PdTeSe (space group P3m1, trigonal), neutral palladium vacancy (VPd), supercell size: 27 atoms
functional: LDA
DOS within ~0.4 eV of E<sub>F</sub>: 0.440 states/eV per atom

fcc copper, neutral vacancy (VCu), supercell size: 27 atoms
functional: PBE
DOS within ~0.4 eV of E<sub>F</sub>: 0.261 states/eV per atom